First-principles data

When NbMoO₄ in P2/c, No. 13 is calculated with r²SCAN+U, the net spin moment is 0.0 Bohr magnetons per atom.